{"compound": "Zr3VS8", "space_group": "R-3m", "system": "2D form, 1 layer", "method": "r2SCAN+rVV10", "N(E) within ~0.2 eV of EF [states/eV per atom]": 0.280, "spin polarization near EF [%]": 99.12, "maximum local spin moment [μB]": 1.156}
{"compound": "CoNi4Cu3(11-20) slab", "space_group": "P3m1", "system": "4.9 Å film", "method": "EAM (force field)", "E_surf [J/m2]": 1.91}
{"compound": "Heusler Zr2TiAl(110) slab", "system": "9.5 Å film", "method": "r2SCAN", "net magnetic moment μ [μB/atom]": 0.42}
{"compound": "Hf2Ge", "space_group": "I4/mcm", "system": "substitutional Pb on the Ge site (PbGe), 1 in 8", "method": "rev-vdW-DF2", "N(E) within ~0.4 eV of EF [states/eV per atom]": 0.447}